r2SCAN+rVV10 predicts that the etch step (*Si)2(*SiCl)Si• + F2(g) → (*Si)2(*SiCl)SiF + F(g) (the dangling bond taking F from F2) on Si(100)-(2×1) passivated with one Cl per dimer atom (two per dimer) (surface area of 1.18 nm² per cell) (remark: other bonds change too) has a zero-point energy correction to the reaction energy, from separated reactants to separated products of 0.01 eV. r2SCAN+rVV10 gives the etch step *RhCl2 + *Cl → RhCl3(g) (the Rh is an adatom, and takes Cl from the terrace) on Rh(111) with its terrace covered by 6.0 Cl per nm² (surface area of 0.99 nm² per cell) (remark: another form of the site takes a further ligand with no barrier; r2SCAN+rVV10's magnetism here may be an artefact; the open-shell product is less sure) a zero-point energy correction to the reaction energy, products separated of -0.03 eV. r2SCAN+rVV10 gives the etch step *PtF2 + *F → PtF3(g) (the Pt is an adatom, and takes F from the terrace) on Pt(111) with its terrace covered by 3.7 F per nm² (surface area of 1.07 nm² per cell) (remark: its electronic state is in doubt; the open-shell product is less sure) a zero-point energy correction to the reaction energy, products separated of -0.03 eV. r2SCAN+rVV10 gives the reaction Al-N + HF → Al-F + H-N of one molecule with one Al-N bond in amorphous AlN (at one 1.9 Å bond picked as typical, with the attacked Al bonded to 4 N, and the leaving N to 4 Al at angles of 112°, 116° and 121° to the bond) (remark: a learned potential made the glass; other bonds change too; the molecule falls apart with no barrier; the attacked bond doesn't fully break) a zero-point contribution to the energy of reaction (referenced to the isolated molecule and pristine glass) of 0.08 eV. r2SCAN+rVV10 gives the reaction C (second layer) + Si (top layer) → C (top layer) + Si (second layer) (direct exchange between the top two layers; the two bonded atoms swap places directly, with no adatom or vacancy to help) on hydrogen-covered silicon (001)-2×1 surface with its in-plane lattice parameter changed by +3.0% (A = 2.51 nm² per surface cell) a zero-point correction to ΔE$_{rxn}$ of 0.09 eV. r2SCAN+rVV10 predicts that the reaction SiH2(g) → SiH2* (addition to dangling bonds; the Si atom bridges the two sites) at the two atoms of one dimer (bare Ge and bare Ge) on otherwise chlorine-terminated Si(001) 2x1 surface (A = 2.36 nm² per surface cell) (remark: a structure isn't fully relaxed) has a ZPE correction to the reaction energy, separated reactants → product of 0.16 eV. r2SCAN+rVV10 predicts that the reaction O-H* + (O)2Hf(C5H5)(NMe2)* → (O)3Hf(C5H5)* + HNMe2 (later ligand exchange; following O-H* + HfCp(NMe2)3 → O-Hf(C5H5)(NMe2)2* + HNMe2 and then O-H* + O-Hf(C5H5)(NMe2)2* → (O)2Hf(C5H5)(NMe2)* + HNMe2; the grafted Hf is bonded to two O of the surface) on non-crystalline SiO$_2$ with 4.1 surface OH per nm² (A = 1.45 nm² per surface cell) (remark: may be largely strain; one patch of a glass that a learned potential made) has a zero-point vibrational energy (ZPVE) correction to the reaction energy for forming the separated products of -0.01 eV. r2SCAN+rVV10 predicts that the etch step *Hf + *OH + HCl(g) → *Hf-Cl + H2O(g) (HCl turning OH into H2O) on hydroxylated monoclinic HfO$_2$($\bar{1}$11) (2.3 terminal OH nm⁻², 2.3 bridging OH nm⁻²) (surface area of 1.31 nm² per cell) (remark: other bonds change too) has a zero-point energy correction to the reaction energy, from separated reactants to separated products of 0.04 eV. r2SCAN+rVV10 predicts that the ligand transfer F* + Si(CH3)3(NMe2) → NMe2* + SiF(CH3)3, which hands NMe2 to a top Al atom (originally bonded to 3 O and 3 F) on fluorinated α-Al2O3(0001), with 15.3 F per nm² (1.37 nm² cell) (remark: a surface atom is also pulled from its site; the product has a lower form) has a zero-point energy correction to the reaction energy, from separated reactants to separated products of -0.01 eV. r2SCAN+rVV10 predicts that the reaction Si-N + HF → Si-F + H-N of one molecule with one Si-N bond in Si$_3$N$_4$ (amorphous) (at a typical 1.74 Å bond making Si–N–Si angles of 93° and 145°, target Si bonded to 4 N, leaving N to 3 Si) (remark: a learned potential made the glass; the molecule splits at another bond first; the attacked bond doesn't fully break) has a zero-point contribution to the energy of reaction (referenced to the isolated molecule and pristine glass) of 0.13 eV. r2SCAN+rVV10 gives the ligand transfer F* + Si(CH3)4 → CH3* + SiF(CH3)3, which hands CH3 to a top Zr atom (originally bonded to 5 F and 3 O) on fluorinated m-ZrO$_2$($\bar{1}$11), F areal density 18.0 × 10¹⁴ cm⁻² (surface area of 1.33 nm² per cell) (remark: other bonds change too; the product has a lower form; the starting site has a lower form; the surface is metastable, as it has a lower form) a zero-point energy correction to the reaction energy, from separated reactants to separated products of 0.00 eV. r2SCAN+rVV10 gives the reaction Si-N + HF → Si-F + H-N of one molecule with one Si-N bond in amorphous Hf2Si2O5N2 (at one 1.7 Å bond picked as typical, with the attacked Si bonded to 2 O and 2 N, and the leaving N to 3 Si at angles of 122° and 123° to the bond) (remark: a learned potential made the glass; the attacked bond doesn't fully break) a zero-point contribution to the energy of reaction (referenced to the isolated molecule and pristine glass) of 0.13 eV.